InLaSe3Zn (space group P21/m, #11) by r2SCAN+rVV10 shifted to the HSE06 gap -> calculated energy difference ΔE (absorption onset minus band gap) 0.25 eV, direct-transition absorption onset at α = 10 × 10⁴ cm⁻¹ 2.88 eV, 589 nm absorption coefficient due to k-conserving transitions 0.00 per μm, ideal solar conversion efficiency of a 0.5 micron thick PV cell without phonon-assisted absorption 14.6 %
LaS3U (space group Pnma, #62) by r2SCAN -> Fermi-level DOS including spin-orbit effects 0.13 per eV per atom
Ca3Cl8In2 (space group C2/m, #12) by r2SCAN+rVV10 -> avg. Bader charge (Ca) 1.59 e, avg. Bader charge (In) 0.83 e, avg. Bader charge (Cl) -0.80 e
AlCa5Ga4 (space group P4/mmm, #123) by r2SCAN -> real relative permittivity (n² − k²) at 633 nm -11, imaginary relative permittivity (2nk) at 633 nm 14